First-principles data

Q: What does r2SCAN give for KUCuS3 (space group Cmcm)?
A: The maximum atom-resolved spin moment is 2.093 μ_B.